Mo/N-terminated β-Mo$_2$N(001) with adsorbed Mo(C$_6$H$_6$)$_2$; optB88-vdW//rev-vdW-DF2 (remark: the same calculation in rev-vdW-DF2 missed its lab check); energy of adsorption (negative = exothermic): -1.64 eV; formation energy with Mo(s), CH$_4$(g) and H$_2$(g) as reference states: 12.51 eV